VN (Fm$\bar{3}$m, #225)
functional: r2SCAN
DOS within ~0.2 eV of E$_{F}$: 0.848 states/eV per atom
⟨v$_{F}$⟩: 4.320 10⁵ m/s

PdNi$_{3}$Si$_{2}$ (P$\bar{3}$m1, #164), pressurized to 4.5 GPa
functional: PBEsol
DOS within ~0.2 eV of E$_{F}$: 0.541 states/eV per atom